Calculations on intermetallic TiSn [I4/mmm] with r2SCAN yield a computed E_gap of 0.00 eV.

With DD-RSH-CAM, we obtain for the beryllium cadmium oxide BeCd₂O₃ [Imm2] (-2.4% equibiaxial strain in (001)) a computed E_gap of 2.91 eV.

Calculations on ordered Cd₀.₂Hg₀.₈Se₀.₂Te₀.₈ [R3m] (+4.5% equibiaxial strain in (11-20)) with r2SCAN yield a computed E_gap of 0.00 eV.

Calculations on intermetallic TiIn [P4/mmm] (at the lattice parameters of MnIn) with PBEsol+DMFT yield a computed E_gap of 0.00 eV.

Experiment gives BCr2 (I4/mcm) a band gap of 0 eV (tetragonal, metallic, no gap). With HSE06, we obtain for CuAl2-type BCr₂ a computed E_gap of 0.00 eV.

Calculations on ClFILu [R3m] with PBEsol+D3(BJ) yield a computed E_gap of 2.83 eV.

Calculations on Na2HgSiS2Se2 [Fmm2] with HSE06 yield a computed E_gap of 1.71 eV.

With HISS, we obtain for InHCl [I4/mmm] (at 2 GPa) a computed E_gap of 3.43 eV.

Calculations on the calcium nickel copper silicide CaNiCuSi [P-6m2] with r2SCAN yield a computed E_gap of 0.00 eV.

Calculations on AgKSSeZn [P-1] with DD-r2SCANH yield a computed E_gap of 3.24 eV.

In experiments on GeS (Pnma), the band gap is 1.65 eV. With PBEsol+SOC, we obtain for rock-salt GeS [Fm-3m] (remark: doubtful: so small a gap may close between the k-points) a computed E_gap of 0.07 eV.

With HSE06, we obtain for SSeSr₆Te₄ [C2/m] a computed E_gap of 2.48 eV.

With HSE06+D3(BJ), we obtain for ScIn3O4Cl2Br2 [Fmm2] a computed E_gap of 3.88 eV.

With SCAN0, we obtain for AsCo₂S₂Sb [P2₁] a computed E_gap of 2.43 eV.

With GW (G0W0@PBE), we obtain for AsCaFZn [P4/nmm] a computed E_gap of 1.87 eV.

Calculations on ordered Mg₀.₂Cd₀.₈O [I4/m] (+2% equibiaxial strain in (100)) with HSE06 yield a computed E_gap of 1.26 eV.

Calculations on the cesium strontium lead selenide Cs₂SrPb₂Se₄ [C2/m] (-1% equibiaxial strain in (001)) with r2SCAN yield a computed E_gap of 1.43 eV.

Calculations on intermetallic RuIn₂ [Fddd] (at p = 3 GPa) with r2SCAN+SOC yield a computed E_gap of 0.00 eV.

Calculations on AlGa3P4 [P3m1] with HSE06 yield a computed E_gap of 2.18 eV.

Calculations on ordered GeS₁.₅Se₀.₂₅Te₀.₂₅ [R3m] with r2SCAN yield a computed E_gap of 0.00 eV.

With HSE06, we obtain for ordered In₀.₅Al₀.₅P₀.₇₅Sb₀.₂₅ [R3m] a computed E_gap of 1.14 eV.

With r2SCAN, we obtain for the gallium gold antimonide GaAu₂Sb [R-3m] a computed E_gap of 0.00 eV.

Calculations on Ga3Al2AsSb4 [Imm2] (-1.5% uniaxial strain along [010]) with HSE06 yield a computed E_gap of 0.96 eV.

In experiments on unstrained SnS (phase not stated), the band gap is 1.1 eV (indirect, bulk). With r2SCAN+rVV10, we obtain for the tin sulfide SnS [Cmc2₁] (-4.5% equibiaxial strain in (001)) a computed E_gap of 1.05 eV.